[r2SCAN] PbCaO2 (space group #62), P = 8 GPa: lowest optical phonon at the zone centre (negative if imaginary) = 34.87 cm⁻¹, mean electronic relative permittivity = 5.332, long-wavelength refractive index (mean over directions) = 2.309
[MACE-MPA-0 (machine-learned potential)] Ag2O3 (space group #43), -2% (100) biaxial strain: lowest optical phonon at the zone centre (negative if imaginary) = 77.51 cm⁻¹
[r2SCAN] PbCdS2 (space group Pmn21), at 1 GPa: lowest optical phonon at the zone centre (negative if imaginary) = 10.37 cm⁻¹
[HSE06] Ta3Rh5 (space group Cmmm), +1.6% biaxial strain in the (001) plane: lowest optical phonon at the zone centre (negative if imaginary) = 104.5 cm⁻¹
[WC] A15 Nb3Au: lowest optical phonon at the zone centre (negative if imaginary) = 81.19 cm⁻¹
[Stillinger-Weber (force field)] ordered Cd0.25Zn0.75Se0.75Te0.25 (space group #156), -0.75% axial strain in the [11-20] direction: lowest optical phonon at the zone centre (negative if imaginary) = 44.54 cm⁻¹
[r2SCAN] LuInNb2O8 (space group #8): lowest optical phonon at the zone centre (negative if imaginary) = 62.42 cm⁻¹
[PBEsol] Ti2Sn2Te3SSe4 (space group P1): lowest optical phonon at the zone centre (negative if imaginary) = 25.99 cm⁻¹
[r2SCAN] V3Mo3Ni2 (space group #155): lowest optical phonon at the zone centre (negative if imaginary) = 127.2 cm⁻¹
[PBEsol] MgCdZnS3 (space group #8): lowest optical phonon at the zone centre (negative if imaginary) = 64.28 cm⁻¹, mean electronic relative permittivity = 5.404, mean lattice thermal conductivity at 300 K = 9.501 W/(m K), mean lattice thermal conductivity at 300 K with a single isotope of each element = 9.767 W/(m K), long-wavelength refractive index (mean over directions) = 2.325
[PBEsol] FeNi2S4 (space group C2/m), on the lattice of FeNi2Se4 (remark: doubtful: it relaxed to a cell whose proportions differ from the given one's by over 8%): lowest optical phonon at the zone centre (negative if imaginary) = 63.95 cm⁻¹
[r2SCAN] Ag2HgCl2Br2 (space group C2), +3.38% shear strain between [001] and [010]: lowest optical phonon at the zone centre (negative if imaginary) = 15.61 cm⁻¹, mean electronic relative permittivity = 3.893, long-wavelength refractive index (mean over directions) = 1.973
[r2SCAN] MgCu2SnOSe3 (space group #8): lowest optical phonon at the zone centre (negative if imaginary) = 56.72 cm⁻¹
[HSE06] BaSrCd4In2Ga2 (space group Amm2): lowest optical phonon at the zone centre (negative if imaginary) = 43.70 cm⁻¹
[HSE06] SrLaPt2Sb2 (space group #164): lowest optical phonon at the zone centre (negative if imaginary) = 22.27 cm⁻¹
[r2SCAN] Y2In2GaN5 (space group R-3m), -2.25% biaxial strain in the (10-10) plane, other dimensions held: lowest optical phonon at the zone centre (negative if imaginary) = 66.58 cm⁻¹
[PET-OMat-S (machine-learned potential)] Mo4Ni3 (space group #191): lowest optical phonon at the zone centre (negative if imaginary) = 83.39 cm⁻¹
[r2SCAN] SrAgCuGe2 (space group I-4m2): lowest optical phonon at the zone centre (negative if imaginary) = 55.07 cm⁻¹
[PET-OMat-S (machine-learned potential)] Ag2MnPbSe4 (space group #121): lowest optical phonon at the zone centre (negative if imaginary) = 33.70 cm⁻¹
[PBEsol] ZrMo2C (space group #65): lowest optical phonon at the zone centre (negative if imaginary) = 139.4 cm⁻¹
[HSE06] InSb2O4Br (space group #123): lowest optical phonon at the zone centre (negative if imaginary) = 52.96 cm⁻¹
[r2SCAN+D3(BJ)] PtSnS2Te2 (space group P3m1): lowest optical phonon at the zone centre (negative if imaginary) = 25.03 cm⁻¹
[PBEsol] V2Tl (space group #139), at the lattice parameters of Nb2Tl: lowest optical phonon at the zone centre (negative if imaginary) = 91.08 cm⁻¹
[PBEsol] LiCa2AgCl6 (space group R3): lowest optical phonon at the zone centre (negative if imaginary) = 52.01 cm⁻¹, mean electronic relative permittivity = 3.226, long-wavelength refractive index (mean over directions) = 1.796, birefringence (extraordinary less ordinary index) = -0.006